Simulation summary

Q: What does r2SCANh give for monoclinic ordered AgAlSe1.5S0.5 in C2?
A: The calculated energy band gap is 2.60 eV.

Task: estimate the r2SCAN+rVV10 result for orthorhombic Ti3Cu2ZnGa6 in Cmmm.
Answer: calculated energy band gap 0.00 eV